Relaxed structures from a DFT study of Cu on In's site at the In core of the 90° Shockley partial in InP (F-43m)

They can include metastable forms and reference structures, such as a clean host or a free molecule. Learned potentials proposed many of the starting structures, and made any amorphous part.

The defect in the dipole's cell (CuIn287P288), relaxed in r2SCAN:
576
Lattice="20.4103 -20.5032 0.021 22.9027 20.5032 -0.0398 0 0 16.707" pbc="T T T"
In 23.627 -16.658 0.014
P 11.418 -10.67 0.023
P 28.303 -7.261 -0.003
In 8.97 -6.353 0.015
In 30.703 -6.43 0.019
P 30.782 -3.863 0.005
P 37.696 -3.93 -0.003
P 8.889 -3.787 0.017
In 3.973 -2.981 0.01
In 1.126 0.428 0.007
Cu 15.14 0.707 0.031
P 36.88 2.935 -0.008
P 17.414 6.407 -0.006
P 24.593 6.418 -0.01
P 31.881 6.359 0.038
In 19.806 7.257 -0.012
In 27.013 7.267 -0.003
In 34.306 7.25 -0.007
P 12.651 9.793 -0.017
P 19.834 9.815 -0.001
P 27.056 9.83 -0.008
In 15.045 10.627 0.027
In 22.228 10.683 -0.013
In 29.476 10.691 0.007
P 22.184 13.244 -0.017
P 29.456 13.258 -0.014
In 17.394 14.024 -0.007
In 24.589 14.101 -0.022
In 19.642 17.492 -0.032
P 3.556 -0.442 0.076
In 8.325 0.425 0.059
In 31.862 3.78 0.111
P 15.007 13.176 0.084
In 33.185 -3.087 0.286
P 33.934 -0.616 0.9
P 36.007 -0.629 1.741
In 11.725 0.649 1.844
P 12.756 -3.743 1.95
P 15.617 -0.347 1.93
In 12.674 -6.317 2.035
In 15.262 -2.868 2.034
P 30.048 -0.497 2.001
P 22.925 -0.429 2.047
In 18.072 0.41 2.038
In 25.366 0.445 1.985
In 40.856 0.447 2.04
P 11.43 3.132 2.04
In 6.766 3.901 2.044
In 13.863 3.913 2.017
In 9.064 7.29 2.031
In 23.23 17.509 2.049
P 22.852 20.057 2.048
P 17.629 -17.508 2.09
In 20.041 -16.648 2.096
P 19.915 -14.095 2.093
P 27.085 -14.058 2.069
In 15.031 -13.267 2.098
In 22.321 -13.241 2.092
P 15.037 -10.688 2.093
P 22.286 -10.685 2.086
P 29.449 -10.673 2.076
In 31.861 -9.898 2.084
In 10.213 -9.77 2.115
In 17.464 -9.821 2.094
In 24.685 -9.821 2.087
P 31.845 -7.359 2.089
P 17.517 -7.256 2.094
P 24.72 -7.266 2.081
P 10.23 -7.184 2.105
In 19.943 -6.401 2.087
In 27.118 -6.42 2.081
P 27.226 -3.862 2.07
P 5.236 -3.813 2.109
P 20.093 -3.844 2.087
In 36.516 -3.143 2.1
In 22.515 -2.97 2.072
In 29.621 -3.039 2.089
In 7.66 -2.914 2.138
In 4.824 0.432 2.131
P 4.406 2.975 2.076
P 18.456 2.964 2.053
P 25.696 2.991 2.055
In 35.544 3.72 2.079
In 20.852 3.836 2.063
In 28.152 3.822 2.068
P 35.508 6.316 2.068
P 20.989 6.397 2.077
P 28.237 6.39 2.078
P 13.837 6.456 2.075
In 30.671 7.236 2.13
In 16.24 7.256 2.081
In 23.389 7.272 2.077
P 16.244 9.804 2.11
P 23.433 9.834 2.078
P 30.703 9.818 2.095
In 18.635 10.656 2.087
In 25.844 10.695 2.079
P 18.587 13.211 2.09
P 25.817 13.259 2.071
In 20.973 14.083 2.073
In 28.234 14.127 2.076
P 20.842 16.64 2.056
In 34.227 -6.54 2.219
P 7.296 -0.367 2.25
P 33.032 2.884 2.248
P 34.167 -4.001 2.407
In 32.35 0.416 2.647
P 12.37 -0.479 4.005
In 28.822 0.427 4.033
In 37.09 0.426 3.991
In 11.621 -2.953 4.101
P 26.437 -0.439 4.12
P 39.572 -0.438 4.058
In 1.152 0.432 4.15
In 21.716 0.434 4.137
P 14.928 2.998 4.14
P 22.058 2.983 4.145
P 36.851 2.969 4.148
In 24.479 3.849 4.142
In 39.292 3.838 4.131
P 10.254 6.505 4.128
P 24.445 16.65 4.142
In 19.642 17.525 4.132
P 21.234 -17.521 4.182
In 23.634 -16.661 4.187
P 16.278 -14.106 4.18
P 23.509 -14.108 4.18
In 18.699 -13.247 4.18
In 25.902 -13.249 4.176
P 11.421 -10.683 4.195
P 18.678 -10.688 4.176
P 25.854 -10.698 4.173
In 28.249 -9.868 4.168
In 13.837 -9.772 4.174
In 21.091 -9.831 4.174
P 21.14 -7.273 4.169
P 28.248 -7.327 4.171
P 13.864 -7.19 4.156
In 30.661 -6.592 4.183
In 23.543 -6.403 4.167
In 9.027 -6.256 4.198
In 16.31 -6.35 4.17
P 30.641 -4.068 4.162
P 37.707 -3.904 4.201
P 16.416 -3.784 4.162
P 23.684 -3.847 4.158
P 9.05 -3.648 4.208
In 3.947 -2.989 4.187
In 18.883 -2.96 4.163
In 26.087 -2.986 4.155
P 3.563 -0.444 4.171
P 19.263 -0.419 4.157
In 14.781 0.436 4.171
P 29.351 2.946 4.178
P 7.877 3.107 4.159
In 17.325 3.836 4.151
In 10.253 3.974 4.167
P 31.877 6.35 4.241
P 17.405 6.395 4.174
P 24.604 6.413 4.157
In 19.8 7.249 4.165
In 34.309 7.234 4.163
In 12.662 7.286 4.161
In 27.024 7.275 4.162
P 12.643 9.827 4.17
P 19.829 9.806 4.173
P 27.075 9.845 4.162
In 15.052 10.613 4.206
In 22.223 10.676 4.167
In 29.497 10.724 4.175
P 22.178 13.235 4.161
P 29.505 13.306 4.161
In 17.396 14.042 4.185
In 24.58 14.093 4.156
In 31.845 3.771 4.33
P 15.028 13.153 4.261
In 8.367 0.592 4.413
In 32.927 -3.124 4.486
P 32.251 -0.634 5.125
In 10.836 0.596 5.722
P 30.171 -0.63 5.944
P 36.127 -0.502 6.137
In 40.829 0.432 6.148
P 17.527 -7.25 6.245
P 20.099 -3.844 6.237
In 29.582 -3.125 6.234
In 22.52 -2.972 6.245
P 22.913 -0.43 6.223
In 25.328 0.459 6.226
P 11.438 3.046 6.197
P 18.482 2.975 6.249
P 25.675 3.002 6.241
In 20.885 3.838 6.241
In 13.827 3.877 6.239
In 28.116 3.852 6.237
P 13.833 6.428 6.241
In 9.062 7.29 6.232
In 23.398 7.264 6.247
P 25.803 13.24 6.243
In 20.975 14.094 6.246
In 28.217 14.1 6.244
P 20.839 16.654 6.225
In 23.228 17.522 6.228
P 22.864 20.074 6.195
P 17.604 -17.52 6.262
In 20.023 -16.663 6.268
P 19.904 -14.106 6.271
P 27.081 -14.063 6.28
In 22.313 -13.252 6.27
In 15.074 -13.225 6.27
P 15.055 -10.659 6.258
P 22.278 -10.694 6.266
P 29.448 -10.67 6.262
In 31.856 -9.876 6.284
In 10.217 -9.774 6.282
In 17.48 -9.81 6.26
In 24.676 -9.829 6.259
P 24.707 -7.276 6.259
P 31.846 -7.335 6.295
P 10.232 -7.187 6.282
In 19.951 -6.399 6.252
In 27.107 -6.446 6.261
In 12.675 -6.312 6.27
P 27.189 -3.893 6.256
P 5.202 -3.849 6.268
P 12.744 -3.727 6.282
In 36.509 -3.05 6.274
In 7.611 -2.928 6.279
In 15.255 -2.914 6.287
P 6.997 -0.437 6.334
In 4.628 0.424 6.307
In 18.118 0.427 6.29
P 4.381 2.981 6.265
In 35.638 3.842 6.278
In 6.752 3.891 6.272
P 20.996 6.4 6.252
P 28.226 6.412 6.258
P 35.557 6.402 6.254
In 16.234 7.247 6.266
In 30.658 7.262 6.305
P 16.242 9.797 6.294
P 23.432 9.825 6.253
P 30.699 9.835 6.27
In 18.636 10.648 6.262
In 25.843 10.679 6.251
P 18.596 13.2 6.263
In 34.238 -6.53 6.364
P 15.657 -0.376 6.406
P 33.217 2.939 6.429
P 34.192 -3.985 6.482
In 33.845 0.463 6.819
P 10.566 -0.446 8.068
P 26.624 -0.427 8.242
In 29.114 0.436 8.184
In 37.367 0.403 8.17
In 28.274 -9.811 8.346
P 21.136 -7.262 8.347
P 13.898 -7.235 8.333
In 16.339 -6.396 8.345
In 23.544 -6.395 8.347
P 16.484 -3.843 8.335
P 23.69 -3.833 8.337
In 18.93 -2.988 8.339
In 26.096 -2.957 8.335
In 11.276 -2.917 8.275
P 19.365 -0.455 8.323
P 39.757 -0.452 8.284
In 21.764 0.44 8.315
P 36.88 2.935 8.346
P 7.933 2.981 8.334
P 22.069 2.989 8.335
P 29.383 2.977 8.305
P 15.005 3.113 8.34
In 10.291 3.901 8.294
In 17.383 3.901 8.344
In 24.483 3.864 8.334
In 39.296 3.851 8.326
P 10.253 6.447 8.306
P 24.596 6.42 8.343
In 34.305 7.248 8.346
In 12.655 7.258 8.329
In 19.833 7.281 8.344
P 12.648 9.799 8.338
P 27.053 9.825 8.346
In 22.237 10.693 8.341
P 29.442 13.244 8.341
P 22.185 13.251 8.337
In 17.395 14.026 8.347
In 24.59 14.103 8.333
P 24.458 16.66 8.317
In 19.644 17.494 8.322
P 21.219 -17.523 8.361
In 23.615 -16.658 8.369
P 16.282 -14.094 8.363
P 23.511 -14.099 8.361
In 18.703 -13.238 8.361
In 25.893 -13.201 8.353
P 11.418 -10.672 8.377
P 18.676 -10.677 8.354
P 25.872 -10.651 8.35
In 13.845 -9.804 8.354
In 21.09 -9.822 8.353
P 28.302 -7.258 8.352
In 8.953 -6.373 8.373
In 30.703 -6.43 8.372
P 30.782 -3.863 8.358
P 37.697 -3.929 8.351
P 8.855 -3.818 8.376
In 3.966 -2.981 8.365
P 3.544 -0.442 8.433
In 1.117 0.426 8.363
In 8.18 0.406 8.415
P 17.442 6.445 8.354
P 31.88 6.358 8.39
In 27.016 7.264 8.35
P 19.842 9.833 8.353
In 15.044 10.628 8.382
In 29.472 10.681 8.361
P 15.008 13.177 8.438
In 14.548 0.601 8.539
In 31.861 3.779 8.463
In 33.186 -3.087 8.639
P 33.934 -0.615 9.254
In 12.071 0.6 9.83
P 36.007 -0.629 10.095
P 12.761 -3.72 10.29
In 25.383 0.447 10.336
P 17.629 -17.508 10.446
P 19.915 -14.095 10.448
P 27.083 -14.063 10.425
In 22.321 -13.24 10.449
P 15.038 -10.69 10.449
P 22.286 -10.683 10.44
P 29.447 -10.67 10.428
In 31.859 -9.896 10.441
In 17.466 -9.825 10.446
In 24.684 -9.818 10.441
P 31.845 -7.358 10.443
P 17.519 -7.26 10.447
P 24.718 -7.262 10.435
In 19.945 -6.405 10.439
In 27.117 -6.416 10.435
In 12.678 -6.298 10.388
P 27.223 -3.858 10.423
P 20.1 -3.846 10.438
In 22.521 -2.966 10.424
In 29.62 -3.037 10.442
In 15.293 -2.926 10.407
P 30.042 -0.495 10.353
P 15.91 -0.439 10.447
P 22.946 -0.426 10.398
In 18.282 0.422 10.442
In 40.861 0.447 10.399
P 4.393 2.974 10.43
P 11.431 3.044 10.374
P 18.507 2.981 10.43
P 25.702 2.994 10.412
In 35.544 3.719 10.433
In 28.156 3.825 10.423
In 6.755 3.893 10.395
In 13.794 3.948 10.408
In 20.897 3.851 10.431
P 35.507 6.316 10.423
P 21.004 6.41 10.434
P 28.24 6.392 10.433
P 13.841 6.482 10.432
In 9.061 7.293 10.382
In 16.248 7.263 10.444
In 23.402 7.279 10.434
P 23.437 9.839 10.433
P 30.707 9.819 10.449
In 18.637 10.662 10.444
In 25.847 10.697 10.434
P 18.589 13.216 10.445
P 25.814 13.259 10.425
In 20.975 14.086 10.429
In 28.231 14.124 10.432
P 20.843 16.643 10.412
In 23.231 17.511 10.406
P 22.86 20.06 10.415
In 20.041 -16.649 10.454
In 15.031 -13.268 10.453
In 10.217 -9.766 10.47
P 10.236 -7.18 10.457
P 5.227 -3.818 10.463
In 36.516 -3.142 10.454
In 7.651 -2.921 10.502
In 4.794 0.43 10.501
In 30.674 7.238 10.484
P 16.247 9.81 10.465
In 34.226 -6.539 10.573
P 7.249 -0.382 10.637
P 33.03 2.884 10.601
P 34.167 -4 10.761
In 32.347 0.416 10.999
P 12.363 -0.425 12.206
In 37.09 0.427 12.346
P 39.571 -0.438 12.413
In 28.822 0.429 12.39
P 21.237 -17.521 12.541
In 23.637 -16.662 12.546
P 16.278 -14.106 12.535
P 23.51 -14.108 12.537
In 18.699 -13.246 12.534
In 25.904 -13.25 12.53
P 11.422 -10.68 12.55
P 18.677 -10.687 12.531
P 25.854 -10.698 12.527
In 28.249 -9.867 12.522
In 13.836 -9.766 12.527
In 21.09 -9.829 12.529
P 21.138 -7.271 12.524
P 28.247 -7.326 12.524
P 13.866 -7.184 12.507
In 30.66 -6.591 12.537
In 16.316 -6.359 12.531
In 23.542 -6.4 12.522
In 9.037 -6.242 12.548
P 30.64 -4.067 12.515
P 16.434 -3.802 12.537
P 23.683 -3.843 12.515
In 3.95 -2.99 12.543
In 18.898 -2.965 12.519
In 26.086 -2.982 12.511
In 11.657 -2.88 12.453
P 26.436 -0.435 12.481
In 1.162 0.432 12.522
In 21.788 0.436 12.519
P 29.352 2.948 12.534
P 14.926 2.973 12.468
P 22.076 2.988 12.518
P 36.851 2.97 12.502
P 7.884 3.094 12.502
In 17.313 3.825 12.516
In 39.292 3.838 12.486
In 24.492 3.856 12.505
In 10.261 3.964 12.454
P 17.408 6.388 12.529
P 24.612 6.419 12.516
P 10.255 6.5 12.47
In 19.8 7.248 12.522
In 34.309 7.236 12.518
In 12.66 7.288 12.524
In 27.03 7.28 12.518
P 12.642 9.829 12.526
P 19.83 9.806 12.527
P 27.08 9.849 12.517
In 22.224 10.677 12.522
In 29.502 10.731 12.528
P 22.179 13.236 12.516
P 29.514 13.313 12.513
In 17.396 14.043 12.54
In 24.582 14.094 12.511
P 24.447 16.651 12.498
In 19.642 17.525 12.488
P 37.707 -3.904 12.556
P 9.076 -3.637 12.553
P 3.577 -0.443 12.564
P 19.368 -0.437 12.566
In 14.773 0.393 12.563
P 31.878 6.351 12.597
In 15.051 10.615 12.561
P 15.028 13.155 12.615
In 31.846 3.772 12.685
In 32.926 -3.123 12.839
In 8.392 0.581 12.761
P 32.249 -0.634 13.477
In 10.915 0.647 13.978
P 30.171 -0.63 14.299
P 36.124 -0.502 14.489
In 40.828 0.433 14.504
P 11.44 3.087 14.513
P 17.606 -17.518 14.617
In 20.026 -16.662 14.625
P 19.904 -14.105 14.626
P 27.089 -14.066 14.632
In 22.313 -13.251 14.624
In 15.073 -13.222 14.623
P 15.054 -10.657 14.611
P 22.277 -10.693 14.62
P 29.45 -10.673 14.613
In 31.857 -9.876 14.639
In 10.219 -9.766 14.637
In 17.48 -9.809 14.617
In 24.675 -9.828 14.612
P 17.528 -7.252 14.609
P 24.706 -7.275 14.612
P 31.845 -7.335 14.649
P 10.24 -7.178 14.633
In 19.951 -6.399 14.611
In 27.106 -6.447 14.615
In 12.681 -6.29 14.618
P 27.188 -3.893 14.61
P 5.216 -3.843 14.621
P 20.1 -3.846 14.602
P 12.767 -3.71 14.625
In 29.581 -3.125 14.589
In 36.508 -3.05 14.627
In 22.52 -2.973 14.605
In 7.633 -2.936 14.62
In 15.278 -2.849 14.648
P 22.933 -0.434 14.618
In 18.08 0.403 14.625
In 25.34 0.46 14.599
P 4.4 2.98 14.621
P 18.461 2.959 14.611
P 25.68 3.004 14.605
In 13.856 3.839 14.595
In 20.857 3.831 14.601
In 35.638 3.843 14.632
In 6.771 3.888 14.615
In 28.12 3.855 14.596
P 13.838 6.405 14.589
P 20.992 6.394 14.607
P 28.229 6.415 14.614
P 35.557 6.403 14.608
In 16.227 7.245 14.617
In 9.069 7.285 14.576
In 23.393 7.263 14.602
P 16.242 9.795 14.646
P 23.433 9.825 14.607
P 30.702 9.841 14.624
In 18.635 10.645 14.616
In 25.844 10.682 14.605
P 18.596 13.198 14.617
P 25.809 13.243 14.597
In 20.975 14.092 14.601
In 28.225 14.105 14.595
P 20.839 16.653 14.579
In 23.229 17.522 14.583
P 22.861 20.072 14.555
In 34.237 -6.529 14.718
P 7.075 -0.434 14.728
In 4.687 0.426 14.685
In 30.66 7.267 14.66
P 34.191 -3.984 14.836
P 15.628 -0.331 14.812
P 33.217 2.94 14.783
In 33.843 0.464 15.172
P 10.825 -0.371 16.443
In 29.118 0.436 16.542
In 37.363 0.403 16.522
In 11.328 -2.911 16.635
P 39.75 -0.454 16.635
P 26.631 -0.431 16.61
In 10.295 3.917 16.608
P 21.229 -17.522 16.714
P 16.281 -14.093 16.716
P 23.514 -14.1 16.713
In 18.702 -13.237 16.715
In 25.896 -13.201 16.702
P 18.675 -10.676 16.711
P 25.874 -10.652 16.702
In 13.845 -9.799 16.706
In 21.09 -9.822 16.708
In 28.276 -9.815 16.698
P 21.136 -7.262 16.704
P 13.897 -7.231 16.682
In 16.335 -6.38 16.702
In 23.544 -6.397 16.703
P 16.475 -3.831 16.698
P 23.691 -3.837 16.695
In 18.917 -2.979 16.696
In 26.096 -2.959 16.692
P 19.314 -0.446 16.692
In 21.72 0.436 16.683
P 14.924 2.921 16.677
P 7.951 2.985 16.689
P 22.053 2.984 16.688
P 29.385 2.976 16.662
In 17.265 3.852 16.683
In 24.469 3.862 16.688
In 39.295 3.852 16.679
P 10.262 6.458 16.659
In 12.671 7.251 16.673
P 24.463 16.659 16.67
